rubidium magnesium phosphide (RbMg$_4$P$_3$) (space group No. 123)
functional: DFT-PBEsol
elastic constant C13: 9.10 GPa
elastic constant C33: 44.10 GPa
elastic constant C44: 5.35 GPa
Poisson's ratio (Hill average): 0.272

magnesium vanadium nitride (MgVN$_2$) (space group No. 166)
functional: DFT-PBEsol
elastic constant C13: 117.3 GPa
elastic constant C33: 468.9 GPa
elastic constant C44: 151.9 GPa
Poisson's ratio (Hill average): 0.209
longitudinal speed of sound in a polycrystal: 9.887 km/s
transverse speed of sound in a polycrystal: 5.994 km/s